DFT results

crystal  space group  system  theory  cohesion energy [eV atom⁻¹]  experiment
Ca2CuO3  Immm  -  r²SCAN+rVV10  5.32  -
barium magnesium niobate  P-3m1  -  r²SCAN+rVV10  6.47  -
Sr2YTaO6  P21/c  -  r2SCAN  6.74  -
β-sodium disulfide  -  -  r²SCAN+rVV10  3.12  -
potassium nonahydridorhenate  P-62m  -  r2SCAN  2.84  -
rock-salt strontium telluride  Fm-3m  -  r²SCAN+rVV10  4.26  cohesive energy = 660 kJ/mol (heats of formation)
celestine (SrSO4)  Pnma  -  r2SCAN  5.11  -
kyawthuite (bismuth antimonate)  C2/c  -  r2SCAN  4.21  -
CePt2  Fd-3m  -  r2SCAN  6.24  -
monoclinic chromium(II) sulfide  -  using the r²SCAN-relaxed structure  RPA  3.94  CrS (phase not stated): cohesive energy = 824 kJ/mol (heats of formation)
calcite-type iron borate  -  -  r2SCAN  5.99  -
C15 LuIr2  -  using the r²SCAN-relaxed structure  RPA  6.93  -
spinel sodium tungstate  -  -  r2SCAN  5.41  -
KAsSe2  Cc  -  r²SCAN+rVV10  3.06  -
indium antimonide  -  based on the r²SCAN-rVV10 crystal structure  RPA  2.77  cohesive energy = 2.8 eV per atom (zincblende)
γ-InSe  R3m  on the r2SCAN+rVV10 structure  AFQMC  3.26  -